First-principles data

We ran r2SCAN on the asymmetric 83° (1 0 -1)/(-3 3 -2) GB in C11b-MoSi2 and found that its excess volume per unit area is 0.25 Å, its minimum Si-Si distance is 2.35 Å, its closest Si-Mo approach is 2.43 Å and its minimum Mo-Mo distance is 2.99 Å.

When the asymmetric 54.0° grain boundary (-2 -11 8)/(-4 -1 2) (Σ63) in L12 Al3Sc is calculated with r2SCAN, the excess volume per unit area is 0.49 Å, the minimum Al-Al distance is 2.51 Å, the closest Al-Sc approach is 2.71 Å and the minimum Sc-Sc distance is 3.17 Å.

We ran r2SCAN on the asymmetric 45.0° grain boundary (4 -4 1)/(-1 -14 10) (Σ99) in bcc Mo and found that its excess volume per unit area is 0.25 Å and its minimum Mo-Mo distance is 2.40 Å.

We ran r2SCAN on the asymmetric 40.5° grain boundary (5 -14 3)/(-5 -13 6) (Σ23) in CsCl-type RuAl and found that its excess volume per unit area is 0.30 Å, its minimum Al-Al distance is 2.53 Å, its closest Al-Ru approach is 2.35 Å and its minimum Ru-Ru distance is 2.32 Å.